Computed values

Compound  Space group  Case  Theory  Distance between the Si-Si neighbours that the load stretches most (at 10% biaxial strain) [Å]  Distance between the Si-Si neighbours that the load stretches most (at 12% biaxial strain) [Å]  Distance between the Si-Si neighbours that the load stretches most (at 14% biaxial strain) [Å]  Distance between the Si-Si neighbours that the load stretches most (at 16% biaxial strain) [Å]  Distance between the Si-Si neighbours that the load stretches most (at 18% biaxial strain) [Å]  Distance between the Si-Si neighbours that the load stretches most (at 18.5% biaxial strain) [Å]
Si  Fd-3m  in biaxial tension in (100), equal strains in the plane, free along its normal  r2SCAN  2.458  2.476  2.494  2.509  2.519  2.520